Relaxed structures from a DFT study of interstitial He at the ⟨100⟩ edge dislocation in W (Im-3m)

They can include metastable forms and reference structures, such as a clean host or a free molecule. Learned potentials proposed many of the starting structures, and made any amorphous part.

The defect in the dipole's cell (HeW588), relaxed in PBEsol with the first 382 atoms held:
589
Lattice="33.445 0 0 0.0809 31.2054 2.2307 0 0 8.9226" pbc="T T T"
W 2.45 0.112 2.232
W 5.795 0.27 2.232
W 12.425 0.322 2.232
W 9.115 0.389 2.233
W 30.802 2.045 2.232
W 0.664 2.185 2.232
W 3.999 2.333 2.232
W 14.274 2.309 2.232
W 7.396 2.539 2.232
W 10.779 2.627 2.232
W 22.636 4.068 2.231
W 25.859 4.076 2.231
W 19.402 4.161 2.232
W 29.096 4.163 2.231
W 16.137 4.323 2.232
W 32.348 4.284 2.231
W 2.171 4.414 2.232
W 12.809 4.541 2.233
W 5.481 4.56 2.232
W 8.957 4.834 2.232
W 21.084 6.326 2.231
W 24.266 6.288 2.231
W 27.449 6.329 2.231
W 17.896 6.437 2.232
W 30.641 6.422 2.231
W 0.392 6.541 2.232
W 14.69 6.59 2.232
W 3.595 6.667 2.232
W 11.393 6.681 2.233
W 6.807 6.814 2.232
W 22.718 8.534 2.231
W 25.854 8.534 2.232
W 19.59 8.608 2.232
W 28.993 8.598 2.231
W 16.487 8.743 2.232
W 32.126 8.707 2.232
W 1.792 8.837 2.232
W 13.454 8.913 2.232
W 4.85 8.987 2.232
W 7.802 9.185 2.233
W 10.563 9.183 2.232
W 21.205 10.814 2.231
W 24.3 10.77 2.231
W 27.401 10.803 2.231
W 18.135 10.932 2.232
W 30.495 10.9 2.231
W 0.12 11.032 2.232
W 15.109 11.109 2.232
W 3.159 11.185 2.232
W 12.132 11.34 2.232
W 6.156 11.366 2.233
W 9.147 11.52 2.232
W 22.769 13.034 2.231
W 25.846 13.027 2.231
W 19.71 13.134 2.232
W 28.918 13.105 2.231
W 31.969 13.237 2.232
W 16.683 13.304 2.232
W 1.557 13.392 2.232
W 13.679 13.516 2.232
W 4.576 13.559 2.232
W 7.603 13.698 2.233
W 10.657 13.694 2.232
W 30.408 15.446 2.232
W 33.437 15.603 2.232
W 15.21 15.702 2.232
W 3.022 15.76 2.233
W 6.063 15.893 2.233
W 9.124 15.944 2.233
W 12.184 15.875 2.233
W 1.46 17.969 2.232
W 4.512 18.101 2.233
W 13.72 18.072 2.232
W 7.584 18.179 2.233
W 10.661 18.172 2.233
W 2.935 20.306 2.233
W 6.028 20.403 2.233
W 9.13 20.437 2.233
W 12.224 20.392 2.233
W 1.303 22.499 2.233
W 4.436 22.608 2.233
W 7.576 22.673 2.232
W 10.712 22.672 2.233
W 2.789 24.784 2.233
W 5.981 24.877 2.233
W 9.164 24.918 2.233
W 12.345 24.88 2.233
W 1.082 26.922 2.233
W 4.334 27.044 2.233
W 7.571 27.131 2.233
W 10.794 27.138 2.233
W 2.628 29.161 2.232
W 5.926 29.295 2.233
W 12.462 29.318 2.232
W 9.198 29.371 2.233
W 0.782 0.036 4.463
W 4.119 0.189 4.463
W 14.101 0.205 4.463
W 7.46 0.346 4.463
W 10.766 0.388 4.463
W 32.454 2.115 4.462
W 15.971 2.182 4.463
W 2.324 2.257 4.463
W 5.684 2.424 4.463
W 12.457 2.529 4.462
W 9.075 2.605 4.463
W 21.022 4.102 4.462
W 24.245 4.059 4.462
W 27.475 4.113 4.462
W 17.77 4.238 4.462
W 30.719 4.221 4.462
W 0.532 4.348 4.462
W 14.488 4.428 4.463
W 3.808 4.481 4.462
W 7.179 4.674 4.463
W 10.594 4.912 4.462
W 22.674 6.297 4.462
W 25.855 6.3 4.462
W 19.489 6.374 4.462
W 29.042 6.37 4.462
W 16.29 6.512 4.463
W 32.237 6.48 4.462
W 1.988 6.603 4.462
W 5.187 6.731 4.463
W 13.061 6.655 4.463
W 8.479 6.904 4.462
W 24.284 8.525 4.462
W 21.151 8.563 4.462
W 27.423 8.559 4.462
W 30.56 8.65 4.462
W 18.032 8.67 4.462
W 0.24 8.77 4.463
W 14.951 8.826 4.463
W 3.329 8.908 4.463
W 11.968 9.009 4.462
W 6.335 9.067 4.464
W 9.197 9.36 4.463
W 22.75 10.782 4.462
W 25.85 10.777 4.462
W 28.95 10.845 4.462
W 19.666 10.865 4.462
W 16.614 11.014 4.463
W 32.033 10.962 4.462
W 1.644 11.107 4.463
W 13.614 11.212 4.463
W 4.661 11.273 4.463
W 7.637 11.475 4.463
W 10.658 11.481 4.463
W 24.307 13.019 4.462
W 21.236 13.073 4.462
W 27.384 13.057 4.462
W 18.192 13.211 4.462
W 30.446 13.166 4.462
W 0.043 13.313 4.463
W 15.179 13.408 4.463
W 3.068 13.475 4.463
W 6.085 13.639 4.463
W 12.176 13.619 4.463
W 9.13 13.722 4.463
W 31.923 15.524 4.463
W 16.715 15.603 4.463
W 1.507 15.683 4.463
W 4.54 15.831 4.463
W 13.7 15.797 4.463
W 7.59 15.933 4.464
W 10.656 15.926 4.463
W 33.387 17.894 4.463
W 2.984 18.04 4.463
W 12.194 18.133 4.463
W 6.046 18.15 4.464
W 9.123 18.187 4.464
W 1.396 20.244 4.463
W 4.48 20.361 4.463
W 7.579 20.429 4.463
W 10.68 20.424 4.464
W 2.869 22.557 4.463
W 6.007 22.647 4.463
W 12.279 22.643 4.463
W 9.146 22.681 4.463
W 4.387 24.836 4.464
W 7.574 24.906 4.463
W 10.756 24.91 4.463
W 2.711 26.986 4.463
W 5.955 27.093 4.463
W 9.185 27.148 4.463
W 12.408 27.104 4.463
W 0.975 29.091 4.463
W 4.28 29.231 4.463
W 7.566 29.345 4.463
W 10.829 29.363 4.463
W 32.647 31.17 4.463
W 2.45 0.112 6.693
W 5.795 0.27 6.694
W 12.425 0.322 6.694
W 9.115 0.389 6.694
W 30.802 2.045 6.693
W 0.664 2.185 6.693
W 3.999 2.333 6.693
W 14.274 2.309 6.694
W 7.396 2.539 6.694
W 10.779 2.627 6.694
W 22.636 4.068 6.693
W 25.859 4.076 6.693
W 19.402 4.161 6.693
W 29.096 4.163 6.693
W 16.137 4.323 6.693
W 32.348 4.284 6.693
W 2.171 4.414 6.693
W 12.809 4.541 6.694
W 5.481 4.56 6.694
W 8.957 4.834 6.694
W 21.084 6.326 6.693
W 24.266 6.288 6.693
W 27.449 6.329 6.693
W 17.896 6.437 6.693
W 30.641 6.422 6.693
W 0.392 6.541 6.693
W 14.69 6.59 6.693
W 3.595 6.667 6.693
W 11.393 6.681 6.694
W 6.807 6.814 6.693
W 22.718 8.534 6.693
W 25.854 8.534 6.693
W 19.59 8.608 6.693
W 28.993 8.598 6.693
W 16.487 8.743 6.693
W 32.126 8.707 6.693
W 1.792 8.837 6.693
W 13.454 8.913 6.693
W 4.85 8.987 6.694
W 7.802 9.185 6.694
W 10.563 9.183 6.694
W 21.205 10.814 6.693
W 24.3 10.77 6.692
W 27.401 10.803 6.693
W 18.135 10.932 6.693
W 30.495 10.9 6.693
W 0.12 11.032 6.693
W 15.109 11.109 6.693
W 3.159 11.185 6.693
W 12.132 11.34 6.693
W 6.156 11.366 6.694
W 9.147 11.52 6.694
W 22.769 13.034 6.693
W 25.846 13.027 6.693
W 19.71 13.134 6.693
W 28.918 13.105 6.693
W 31.969 13.237 6.693
W 16.683 13.304 6.693
W 1.557 13.392 6.693
W 13.679 13.516 6.694
W 4.576 13.559 6.694
W 7.603 13.698 6.694
W 10.657 13.694 6.694
W 30.408 15.446 6.693
W 33.437 15.603 6.694
W 15.21 15.702 6.693
W 3.022 15.76 6.694
W 6.063 15.893 6.694
W 9.124 15.944 6.694
W 12.184 15.875 6.694
W 1.46 17.969 6.694
W 4.512 18.101 6.694
W 13.72 18.072 6.694
W 7.584 18.179 6.694
W 10.661 18.172 6.694
W 2.935 20.306 6.694
W 6.028 20.403 6.694
W 9.13 20.437 6.694
W 12.224 20.392 6.694
W 1.303 22.499 6.694
W 4.436 22.608 6.694
W 7.576 22.673 6.694
W 10.712 22.672 6.694
W 2.789 24.784 6.694
W 5.981 24.877 6.694
W 9.164 24.918 6.694
W 12.345 24.88 6.694
W 1.082 26.922 6.694
W 4.334 27.044 6.694
W 7.571 27.131 6.694
W 10.794 27.138 6.694
W 2.628 29.161 6.694
W 5.926 29.295 6.694
W 12.462 29.318 6.694
W 9.198 29.371 6.694
W 0.782 0.036 8.924
W 4.119 0.189 8.924
W 14.101 0.205 8.925
W 7.46 0.346 8.925
W 10.766 0.388 8.925
W 32.454 2.115 8.924
W 15.971 2.182 8.924
W 2.324 2.257 8.924
W 5.684 2.424 8.925
W 12.457 2.529 8.924
W 9.075 2.605 8.925
W 21.022 4.102 8.924
W 24.245 4.059 8.924
W 27.475 4.113 8.924
W 17.77 4.238 8.924
W 30.719 4.221 8.924
W 0.532 4.348 8.924
W 14.488 4.428 8.925
W 3.808 4.481 8.924
W 7.179 4.674 8.924
W 10.594 4.912 8.924
W 22.674 6.297 8.924
W 25.855 6.3 8.924
W 19.489 6.374 8.924
W 29.042 6.37 8.923
W 16.29 6.512 8.924
W 32.237 6.48 8.924
W 1.988 6.603 8.924
W 5.187 6.731 8.925
W 13.061 6.655 8.925
W 8.479 6.904 8.924
W 24.284 8.525 8.924
W 21.151 8.563 8.924
W 27.423 8.559 8.924
W 30.56 8.65 8.924
W 18.032 8.67 8.924
W 0.24 8.77 8.924
W 14.951 8.826 8.924
W 3.329 8.908 8.924
W 11.968 9.009 8.924
W 6.335 9.067 8.925
W 9.196 9.36 8.925
W 22.75 10.782 8.924
W 25.85 10.777 8.924
W 28.95 10.845 8.924
W 19.666 10.865 8.924
W 16.614 11.014 8.925
W 32.033 10.962 8.924
W 1.644 11.107 8.925
W 13.614 11.212 8.924
W 4.661 11.273 8.925
W 7.637 11.475 8.925
W 10.658 11.481 8.925
W 24.307 13.019 8.924
W 21.236 13.073 8.924
W 27.384 13.057 8.924
W 18.192 13.211 8.924
W 30.446 13.166 8.924
W 0.043 13.313 8.925
W 15.179 13.408 8.924
W 3.068 13.475 8.924
W 6.085 13.639 8.925
W 12.176 13.619 8.925
W 9.13 13.722 8.925
W 31.923 15.524 8.924
W 16.715 15.603 8.924
W 1.507 15.683 8.924
W 4.54 15.831 8.924
W 13.7 15.797 8.924
W 7.59 15.933 8.924
W 10.656 15.926 8.924
W 33.387 17.894 8.923
W 2.984 18.04 8.924
W 12.194 18.133 8.924
W 6.046 18.15 8.924
W 9.123 18.187 8.924
W 1.396 20.244 8.924
W 4.48 20.361 8.924
W 7.579 20.429 8.924
W 10.68 20.424 8.924
W 2.869 22.557 8.924
W 6.007 22.647 8.924
W 12.279 22.643 8.924
W 9.146 22.681 8.924
W 4.387 24.836 8.924
W 7.574 24.906 8.924
W 10.756 24.91 8.924
W 2.711 26.986 8.924
W 5.955 27.093 8.924
W 9.185 27.148 8.924
W 12.408 27.104 8.924
W 0.975 29.091 8.924
W 4.28 29.231 8.924
W 7.566 29.345 8.924
W 10.829 29.363 8.924
W 32.647 31.17 8.924
W 15.818 0.065 2.233
W 24.235 1.84 2.237
W 20.965 1.9 2.235
W 27.504 1.906 2.233
W 17.652 2.073 2.233
W 21.248 15.333 2.228
W 24.307 15.261 2.226
W 27.368 15.312 2.228
W 18.221 15.503 2.231
W 22.776 17.514 2.221
W 25.829 17.508 2.221
W 28.857 17.644 2.224
W 19.754 17.692 2.226
W 31.874 17.813 2.23
W 16.748 17.901 2.23
W 24.294 19.701 2.211
W 27.285 19.83 2.221
W 21.306 19.865 2.22
W 30.278 20.018 2.226
W 18.321 20.096 2.228
W 33.312 20.173 2.231
W 15.293 20.274 2.232
W 22.911 22.049 2.185
W 25.661 22.021 2.211
W 28.598 22.214 2.223
W 19.987 22.286 2.228
W 31.645 22.368 2.23
W 16.942 22.463 2.232
W 13.839 22.598 2.232
W 29.854 24.537 2.233
W 18.729 24.617 2.239
W 33.042 24.667 2.234
W 15.53 24.772 2.235
W 27.963 26.65 2.239
W 31.261 26.795 2.233
W 17.301 26.887 2.236
W 14.029 27.046 2.233
W 26.021 28.663 2.237
W 19.162 28.906 2.238
W 29.43 28.871 2.235
W 32.763 29.023 2.232
W 15.773 29.139 2.235
W 24.311 30.829 2.242
W 20.987 30.918 2.238
W 27.628 30.922 2.233
W 17.603 31.148 2.235
W 30.975 31.094 2.232
W 26.658 24.404 2.253
W 21.979 24.468 2.299
W 24.296 26.421 2.294
W 20.64 26.673 2.261
W 22.596 28.652 2.257
W 24.304 17.481 4.449
W 22.779 19.715 4.439
W 25.801 19.731 4.442
W 24.238 21.853 4.447
W 27.111 22.128 4.444
W 21.461 22.175 4.439
W 24.96 24.315 4.363
W 22.603 1.853 4.467
W 25.866 1.86 4.465
W 19.312 1.978 4.464
W 29.148 1.971 4.464
W 22.774 15.279 4.458
W 25.84 15.271 4.457
W 19.73 15.407 4.459
W 28.891 15.372 4.46
W 21.256 17.582 4.456
W 27.348 17.563 4.454
W 30.365 17.729 4.459
W 18.252 17.797 4.458
W 15.238 17.995 4.462
W 28.779 19.927 4.453
W 19.817 19.985 4.454
W 31.79 20.099 4.46
W 16.813 20.189 4.46
W 13.763 20.34 4.463
W 30.109 22.296 4.46
W 18.471 22.372 4.462
W 33.192 22.437 4.462
W 15.395 22.537 4.463
W 20.332 24.524 4.489
W 28.245 24.469 4.476
W 31.442 24.604 4.462
W 1.192 24.728 4.464
W 17.134 24.694 4.465
W 13.939 24.834 4.464
W 22.631 26.398 4.521
W 26.242 26.541 4.469
W 29.615 26.722 4.47
W 18.959 26.783 4.473
W 32.895 26.86 4.464
W 15.663 26.97 4.466
W 24.316 28.605 4.47
W 20.932 28.732 4.48
W 27.737 28.776 4.472
W 31.1 28.949 4.466
W 17.461 29.029 4.467
W 14.111 29.238 4.464
W 22.657 30.847 4.474
W 25.966 30.854 4.473
W 19.314 31.019 4.467
W 29.306 31.013 4.466
W 25.663 22.002 6.636
W 15.818 0.065 6.695
W 24.236 1.84 6.696
W 20.964 1.902 6.696
W 27.504 1.907 6.696
W 17.652 2.073 6.694
W 21.247 15.328 6.689
W 24.307 15.261 6.689
W 27.369 15.31 6.689
W 18.22 15.502 6.693
W 22.776 17.508 6.685
W 25.831 17.501 6.682
W 28.858 17.644 6.688
W 19.748 17.68 6.689
W 31.874 17.813 6.691
W 16.746 17.9 6.692
W 24.299 19.666 6.667
W 21.295 19.838 6.685
W 27.286 19.831 6.677
W 30.278 20.017 6.689
W 18.32 20.09 6.691
W 33.312 20.174 6.692
W 15.293 20.274 6.693
W 22.845 21.912 6.672
W 28.597 22.213 6.686
W 19.966 22.272 6.69
W 31.645 22.369 6.691
W 16.936 22.461 6.694
W 13.838 22.598 6.694
W 21.896 24.413 6.705
W 26.646 24.395 6.695
W 29.848 24.537 6.697
W 18.721 24.61 6.701
W 33.041 24.667 6.693
W 15.531 24.771 6.697
W 24.432 26.414 6.746
W 27.944 26.634 6.703
W 20.628 26.66 6.701
W 31.259 26.793 6.695
W 17.299 26.885 6.699
W 14.028 27.046 6.695
W 22.631 28.627 6.702
W 25.997 28.642 6.714
W 19.164 28.906 6.7
W 29.42 28.865 6.699
W 32.763 29.022 6.694
W 15.772 29.139 6.695
W 24.312 30.822 6.704
W 20.993 30.914 6.701
W 27.628 30.924 6.702
W 17.604 31.147 6.696
W 30.974 31.092 6.695
He 23.706 24.191 6.94
W 22.603 1.853 8.926
W 25.867 1.858 8.927
W 19.312 1.98 8.927
W 29.148 1.972 8.924
W 22.774 15.28 8.92
W 25.84 15.272 8.92
W 19.731 15.409 8.923
W 28.891 15.373 8.921
W 24.303 17.486 8.914
W 21.258 17.588 8.916
W 27.347 17.563 8.915
W 30.364 17.73 8.921
W 18.251 17.797 8.923
W 15.238 17.994 8.924
W 22.788 19.737 8.914
W 25.802 19.732 8.904
W 28.775 19.933 8.915
W 19.818 19.987 8.919
W 31.79 20.098 8.92
W 16.814 20.19 8.923
W 13.763 20.341 8.924
W 24.298 21.874 8.854
W 27.104 22.147 8.903
W 21.478 22.182 8.919
W 30.111 22.293 8.921
W 18.477 22.373 8.926
W 33.193 22.437 8.924
W 15.396 22.537 8.926
W 20.344 24.524 8.935
W 28.26 24.471 8.922
W 31.445 24.603 8.925
W 1.194 24.727 8.924
W 17.136 24.696 8.929
W 13.94 24.834 8.925
W 22.528 26.457 8.935
W 29.617 26.723 8.927
W 18.964 26.782 8.932
W 32.895 26.859 8.925
W 15.664 26.971 8.927
W 20.922 28.74 8.931
W 27.7 28.739 8.931
W 31.099 28.95 8.924
W 17.462 29.028 8.927
W 14.112 29.237 8.925
W 22.657 30.844 8.931
W 25.965 30.852 8.928
W 19.311 31.023 8.928
W 29.297 31.005 8.926
W 26.141 26.432 8.952
W 24.309 28.601 8.963
W 24.344 24.347 9.741
